Computed values

compound	system	theory	remark	result
tetragonal GeO2	zinc interstitial defect, in the lowest form on its migration path	hybrid DFT (HSE06)	not checked against measurements	Ω_rel for q = +2 with EF at the valence-band maximum 17.4 Å³; V_rel (q = +2, EF = CBM) 34.3 Å³
GaAs	complex of copper replacing gallium and an arsenic-on-gallium antisite defect, in its lowest form at each charge	DFT (r2SCAN)	-	Ω_rel for q = -1 with EF at the valence-band maximum 2.0 Å³; V_rel (q = -1, EF = CBM) -15.8 Å³; rate of change of the formation energy with equibiaxial tensile strain in (001), charge -1, Fermi level at the top of the valence band -10 meV/%; strain sensitivity of the defect formation energy under [110] uniaxial tensile stress, signed minimum over orientations (q = -1, Fermi level at VBM) -13 meV/%; max ∂E_form/∂ε for [110] uniaxial stress, tension positive, maximum taken over orientations, charge state q = -1, εF = VBM 3 meV/%